First-principles data

r2SCAN-D4//ωB97X-D3(BJ) predicts that gaseous n-Si4H10 (name: tetrasilane) (remark: not checked against measurements) has a negative-ion vertical detachment energy of 1.18 eV.